Simulation summary

HSE06-D3(BJ) on r²SCAN+rVV10 geometries run on parallel BN bilayer along the Ab Bc → Ab Ca sliding path, vertical pressure Pz = 8 GPa, site labels in bottom-up order, uppercase anions (remark: not checked against measurements) finished: change in the electrostatic potential step (vacuum above minus below) = -571.3 mV, switchable 2D polarization (half the magnitude of the change in the vertical dipole per area) = 2.529 pC/m